Computed values

| Formula | Space group | Functional | Mean plasma frequency [eV] |
|---|---|---|---|
| trigonal LiZr3Te6 | P-3m1, No. 164 | r2SCAN+rVV10, from the Fermi surface | 2.51 |
| monoclinic Co2Ge3 | C2/c, No. 15 | r2SCAN, from the Fermi surface | 1.66 |
| hexagonal OsAl3 | P6_3/mmc, No. 194 | r2SCAN, from the Fermi surface | 4.65 |
| zeta-Ti4N3 | - | r2SCAN, from the Fermi surface | 3.53 |
| hexagonal La2Ni2Te | P-6m2, No. 187 | r2SCAN+rVV10, from the Fermi surface | 2.20 |
| tetragonal Ti2MnB2 | P4/mbm, No. 127 | r2SCAN, from the Fermi surface | 3.31 |
| orthorhombic LiIr3 | Imm2, No. 44 | r2SCAN, from the Fermi surface | 6.21 |
| orthorhombic LuNiSi2 | Cmcm, No. 63 | r2SCAN, from the Fermi surface | 4.87 |